First-principles data

The Rh(Ir) defect in IrCo3Ag3Cu [#115] (1-in-4 replacement) was studied in DFT (r2SCAN), where its near-Fermi-level density of states (DOS, window half-width ≈ 0.4 eV) equals 0.691 states/eV per atom, its spin polarisation of the electronic states near the Fermi level equals -61.84 %, its net spin magnetisation per cell equals 27.39 μB and its highest spin moment of any atom equals 2.089 μB.
Ti4RuNi3Si4 [Pm] was studied in hybrid DFT (HSE06), where its near-Fermi-level density of states (DOS, window half-width ≈ 0.4 eV) equals 0.454 states/eV per atom.
Within BEEF-vdW, the Si(Cu) defect (site 1 of 2) in enargite-type Cu3SbS4 (1-in-12 replacement) is found to have a near-Fermi-level density of states (DOS, window half-width ≈ 0.4 eV) of 0.467 states/eV per atom.
Within DFT-PBEsol, the Na(Ti) defect in CaTi2O4 [#63] (12.5% Na substitution) is found to have a near-Fermi-level density of states (DOS, window half-width ≈ 0.4 eV) of 0.335 states/eV per atom.
The As(Al) defect in B2 CoAl (25% As substitution) was studied in HSEsol, where its near-Fermi-level density of states (DOS, window half-width ≈ 0.4 eV) equals 0.194 states/eV per atom, its spin polarisation of the electronic states near the Fermi level equals 10.67 %, its net spin magnetisation per cell equals 2.999 μB and its highest spin moment of any atom equals 0.924 μB.
The Ti(Ca) defect (next to 12 Al and 4 Ca) in Ca3YAl8 [#156] (1-in-9 replacement) was studied in hybrid DFT (HSE06), where its near-Fermi-level density of states (DOS, window half-width ≈ 0.4 eV) equals 0.443 states/eV per atom.
Ni3Ga7 [Im-3m] was studied in DFT (r2SCAN), where its near-Fermi-level density of states (DOS, window half-width ≈ 0.4 eV) equals 0.246 states/eV per atom.
Within r²SCAN+D3(BJ)-ATM, the V(N)^{0} defect in La2NTe [#66] (32 atoms/cell) is found to have a near-Fermi-level density of states (DOS, window half-width ≈ 0.4 eV) of 0.588 states/eV per atom.